Calculated properties

With transition-state theory on ωB97M-V//PBE0-D3(BJ), we obtain for the gas-phase reaction Si(OMe)3(StBu) → Si(OMe)3(SH) + Me2C=CH2 (remark: not checked against measurements) a log10 of the high-pressure rate constant in s⁻¹ (200 °C) of -9.0, a log10 of the high-pressure rate constant in s⁻¹ (300 °C) of -5.0 and a log10 of the high-pressure rate constant in s⁻¹ (400 °C) of -2.1.

With harmonic transition-state theory on optB88-vdW//rev-vdW-DF2, we obtain for *RhCl(CO)₂ + *AlH₃ → *AlH₃Cl + *Rh(CO)₂ on the mixed Al/Rh-terminated RhAl(110) surface (remark: the same calculation in rev-vdW-DF2 missed its lab check on barriers; further bonds break past the saddle) a log10 of the forward rate constant in s⁻¹ (200 °C, per site at unit coverages) of 6.1, a log10 of the forward rate constant in s⁻¹ (300 °C, per site at unit coverages) of 7.2, a log10 of the forward rate constant in s⁻¹ (400 °C, per site at unit coverages) of 8.0 and a log10 of the backward rate constant in s⁻¹ (300 °C, per site at unit coverages) of -1.4.

With r2SCAN+rVV10, we obtain for a free-standing (110) film of 9 cation layers cut from rock salt (Fm-3m) AlN (bare) (remark: not checked against measurements) a mean bond length of N bound to 4 cations (at the surface) of 1.97 Å and a mean Bader charge of N bound to 4 cations (at the surface) of -2.27 e.

With ωB97M(2)//PBE0-D3(BJ), we obtain for the gas-phase reaction Zr(CH2Ph)(NMe2)3 → Zr(NMe2)3 + CH2Ph (remark: not checked against measurements) a bond dissociation enthalpy at 298 K of 284.4 kJ/mol.

Calculations on Al on Mo's site in a stack of amorphous SiO2 between Mo(110) electrodes with 1.8 more O per nm² (in the electrode's outer plane at interface 1, at a site bonded to 6 Mo + 2 O, 8.9×10¹³ per cm²) with HSE06 (remark: one site in one model) yield a Bader charge of the Al atom of 1.45 e.

With ωB97M-V//r2SCAN+rVV10, we obtain for the reaction Ga* + 3 F* + C2H6(g) → Ga vacancy + GaF2(C2H5)(g) + HF(g) at a top Ga atom (originally bonded to 5 F) on GaF3(01-12) at its fivefold site (2.01 nm² cell) (remark: r2SCAN+rVV10 missed its lab check on which materials etch) an overall reaction energy per atom removed of 5.08 eV.

With LAK on r2SCAN geometries, we obtain for an O atom (bonded to 2 In and 2 Zn; 3.52 Å from the defect) at an O vacancy (charge +2; the missing O was bonded to 3 In and 1 Zn; nearest metals In at 2.4 Å, In at 2.5 Å, Zn at 2.7 Å, In at 2.9 Å and Zn at 3.1 Å) in amorphous In-Ga-Zn oxide (In:Ga:Zn = 5:1:6) (remark: such values missed their lab check; a learned potential made the glass) a quadrupole coupling C_Q of ¹⁷O of 2.61 MHz.

Calculations on an aluminum–carbon defect pair (Al_In–C_O) in bixbyite diindium trioxide (charge +4, C1 symmetry, local vibrational mode: the 3rd highest of 7 found about its light atoms) with RPBE at r2SCAN's lattice (remark: its lab check passed, but had no case like this; further local modes may be missing) yield a harmonic wavenumber of 800 cm-1.

With r2SCAN+rVV10, we obtain for the reaction O-H* + MoO2Cl2 → O-MoO2Cl* + HCl at a full inhibitor layer of dichlorodimethylsilane (bound by SiMe2Cl2 + H* → SiC2H6Cl* + HCl; 2.8 per nm²), less one molecule per cell, on amorphous SiO₂ surface with an OH density of 4.1 nm⁻² (supercell area of 1.45 nm²) (remark: not checked against measurements; one patch of a glass that a learned potential made; the slab has a lower form) a transition-state energy (relative to the separated reactants) of 0.22 eV, an activation barrier (from the adsorbed state) of 0.92 eV, a reaction energy (from the separated reactants to the adsorbed products) of -0.24 eV and a reaction energy (from the separated reactants to the separated products) of -0.01 eV.

With RPBE ΔSCF on r2SCAN+rVV10 geometries, we obtain for a Si atom (bonded to N and 3 C; one of 4 alike) of gaseous bis(bis(trimethylsilyl)amido)germanium (Ge(hmds)2) (isolated molecule) a core-level Si 2p3/2 binding energy (from the vacuum level, calibrated to one measured line) of 105.61 eV and a core-level Si 2p3/2 binding-energy shift (relative to Si bonded to 4 H in gaseous SiH4) of -1.49 eV.

With transition-state theory on rev-vdW-DF2//r2SCAN+rVV10, we obtain for AlCl3 adsorbed on a full inhibitor layer of aniline (bound by aniline → C6H6N* + ½ H2; 1.9 per nm²), less one molecule per cell, on bare Ru(0001) (1.57 nm² cell, gas at 10 Pa) (remark: not checked against measurements; with estimated vibrations) a log10 of the equilibrium fractional coverage by the intact molecule, ignoring reactions (250 °C) of 0.0.

With ωB97X-D3(BJ), we obtain for the gas-phase protolysis Ir(EtCp)(cod) + HCl → Ir(cod)Cl + EtCpH (EtCpH: 1-ethylcyclopentadiene, cod: 1,5-cyclooctadiene) a reaction entropy at 298 K and 1 bar of 61.8 J/(mol K) and a zero-point contribution to the reaction enthalpy of 7.7 kJ/mol.